DFT results

monoclinic Ca3Hg2As3P in Cm, No. 8 was studied in HSE06, where its theoretical E_gap equals 0.00 eV.
The (110) facet of cubic MnAu2Ga in Fm-3m, No. 225 (d_slab = 4.5 Å) was studied in PBEsol+SOC, where its theoretical E_gap equals 0.00 eV.
Within r²SCAN, the (101) facet of tetragonal MgZr5Zn4 in P4/mmm, No. 123 (d_slab = 9.7 Å) is found to have a theoretical E_gap of 0.00 eV.
Within HISS, AgP3O8 in C2/m is found to have a theoretical E_gap of 6.02 eV.
The (100) facet of monoclinic Fe2Pd8Sb in C2/m, No. 12 (d_slab = 6.7 Å) was studied in HSE06, where its theoretical E_gap equals 0.00 eV.
Within SCAN+rVV10, Cu3BiTe4 in Fmm2 is found to have a theoretical E_gap of 0.00 eV.
Within PBEsol, a (11-20)-cut slab of Sc2Ag2C (around 10 Å in thickness, indices relative to the ordered structure's axes) is found to have a theoretical E_gap of 0.00 eV.
Within HSE06, rhombohedral CuGeAsSe in R3m, No. 160 is found to have a theoretical E_gap of 0.00 eV.